Computed values

At the LAK on r2SCAN geometries level, SiGe:P (F-43m, N_P = 3.7×10²⁰ cm⁻³, 1.56% of Si sites) (ordered alloy, neutral dopants in a periodic supercell, undoped r2SCAN lattice parameters, without SOC) (remark: not checked against measurements) shows a number of free electrons per dopant of 1.